| Formula | Symmetry | System | Functional | Lattice thermal conductivity along c at 800 K by the Boltzmann equation in HSE06 [W/(m K)] |
|---|---|---|---|---|
| zinc-blende Ge0.5Si0.5 | F-43m, #216 | temperature: 800 | HSE | 45.81 |